First-principles data

Calculations on RbCuInBr6 (space group P1) with r2SCAN+rVV10 yield an electron effective mass m* of 19.00 mₑ.
With r2SCAN+rVV10, we obtain for SnMg₄Se₆ (space group Cc, No. 9) an electron effective mass m* of 0.31 mₑ.
Calculations on MgCaGeO₄ (space group Pnma, No. 62) with DFT (r2SCAN) yield an electron effective mass m* of 0.44 mₑ.
Calculations on NiBi₂GeO₆ (space group R3, No. 146) with r2SCAN+U yield an electron effective mass m* of 0.90 mₑ.